First-principles data

According to DFT-r2SCAN, Y4Rh2Pt (space group R-3m, rhombohedral) has an E_f of -0.9 eV/atom.
At the DFT-r2SCAN level, orcelite (Ni5As2) shows an E_f of -0.2 eV/atom. As measured, it has a formation enthalpy of -251.1 kJ/mol (single crystal, 298.15 K).
According to DFT-r2SCAN, Li2Ti2CoRhSi2 (space group P-4m2) has an E_f of -0.7 eV/atom.
At the DFT-r2SCAN level, LaCe3Ac2N6 (space group C2/m) shows an E_f of -1.5 eV/atom.
According to r2SCAN+rVV10, La2SiO4I2 (space group P-1) has an E_f of -3.1 eV/atom.
According to DFT-r2SCAN, Ti3AlN (space group Cmcm, orthorhombic) has an E_f of -1.1 eV/atom.
At the DFT-r2SCAN level, Ba2Zn3In4Ge (space group P-4m2, tetragonal) shows an E_f of -0.4 eV/atom.
At the DFT-r2SCAN level, ScCu4Ga (space group F-43m, cubic) shows an E_f of -0.3 eV/atom.